DFT results

(10-10) facet of wurtzite-structure ZnO, bare before replacement of O by 2 F at 0.7 nm⁻², recoil ejection of Zn from the surface, Zn kicked along the outward surface normal, bonded by 2 Zn-O and 2 Zn-F bonds, 1.36 Å beneath the topmost atom, 1.34 nm² supercell, T = 0 K by r2SCAN molecular dynamics (remark: not checked against measurements) -> outward kinetic energy left to the ZnF once it has escaped (estimated after a recoil of 9.324 eV) 0.39 eV, outward kinetic energy left to the ZnF once it has escaped (estimated after a recoil of 9.837 eV) 0.93 eV, outward kinetic energy left to the ZnF once it has escaped (estimated after a recoil of 11.02 eV) 1.85 eV